First-principles data

Compound	Space group	System	Theory	Remark	Result
MoSe2	-	two-dimensional (2D) nanosheet, +0.5% in-plane biaxial strain	revPBE	without LO-TO splitting	highest optical phonon frequency at Γ 330 cm^-1
SnGeO4	Cmmm	+1.6% axial strain along [100] at fixed cross-section	rigid-ion Morse (force field)	-	lowest zone-center optical phonon frequency (negative if imaginary) 168.0 cm^-1
VSe2	-	two-dimensional (2D) nanosheet, lattice parameters set to TaSe2 values	PW91	doubtful	D(E) averaged from about 0.2 eV below to about 0.2 eV above EF 0.475 states/eV per atom; spin polarization around the Fermi energy 69.46 %
Sr3SnTi2O9	Cmmm	-	DFT-PBEsol	-	mass per unit volume 5.577 g/cm3; mean distance to the closest neighbouring atom 2.097 Å; length of lattice vector a 5.579 Å; b 16.75 Å; cell parameter along the c axis 3.959 Å; avg. NN distance at the Sr site (12 neighbors) 2.794 Å
BAlAsBi	P3m1	on the lattice of BAlAsSb	DFT-PBEsol	-	computed bandgap energy 0.20 eV
CdZnO2	P3m1	-	vdW-DF-cx	-	volume per atom 13.9 Å³ per atom
YAlN2	P4/mmm	-	AM05	-	enthalpy of formation -1.24 eV per atom
MgHg3S4	Pm	-	DFT-r2SCAN	-	hole eff. mass (directional harmonic avg.) 0.226 m_0
TiNb5N6	P-6m2	-	PET-MAD-S 1.6 (machine-learned potential)	-	Hill shear modulus 184.4 GPa; Young's modulus E in the Hill approximation 438.9 GPa; C11 488.9 GPa; C12 153.7 GPa; C13 61.90 GPa; C33 590.3 GPa
PtAgCuAl	Pmmm	under uniaxial strain of +1.2% in the [001] direction	EAM (force field)	doubtful: it relaxed to a cell whose proportions differ from the given one's by over 8%	volume per atom 14.7 Å³ per atom
Li2CdMn3O8	R-3m	-	MACE-MPA-0 (machine-learned potential)	without LO-TO splitting	highest optical phonon frequency at Γ 605 cm^-1
MgZnO2	Pmc2_1	-	DFT-PBEsol	doubtful: it includes the strain energy of another functional's geometry	enthalpy of formation -2.06 eV per atom